ClF3/GaN(10-10) adsorption system with a bare substrate, coverage 1.01 per nm², reacted: split into Cl (on N) and 3 × F (on Ga), 3 Cl-F bonds opened
functional: r2SCAN+rVV10
shortest bond from adsorbate Cl to surface N: 1.77 Å
shortest bond from adsorbate F to surface Ga: 1.75 Å